We ran r2SCAN on an O atom (bonded to 2 In and 1 Ga at 1.82 to 2.32 Å) in amorphous InGaZnO4 (cooled at 270 K/ps) (defect-free, quenched sample 6) (remark: such values missed their lab check; a learned potential made the glass; the sign means little, as η is near 1) and found that its NQCC C_Q for ¹⁷O is -4.88 MHz and its quadrupolar asymmetry parameter ηQ is 0.91.